r2SCAN gives interstitial-type H defect near the boundary of non-crystalline ZrO2 on non-crystalline Al2O3 (1.7 Å into the amorphous Al2O3 from interface 1, bonded to 1 O at charge +1, bonded to 1 Al at charge -1) (remark: one site in one model; shallow levels aren't counted) a lowest-formation-energy charge state with the Fermi level at the valence band edge of amorphous ZrO2 of 1 e and a defect charge state with the Fermi level at the conduction band edge of amorphous ZrO2 of -1 e.